Calculated properties

LiCuIn₂Se₄ (space group I-4); the study of doping limits (r2SCAN, against HSE06's band edges); n-type Fermi-level pinning position below the conduction band edge 0.08 eV; p-type pinning energy relative to the VBM 0.24 eV
Hf₄NbC₅ (space group R-3m), dilute S impurity; DFT (r2SCAN); solution energy of S on the C site -0.85 eV; enthalpy of solution of S substituting for C at the solubility limit 0.96 eV; S_C defect relaxation volume ΔV_rel 9.1 Å³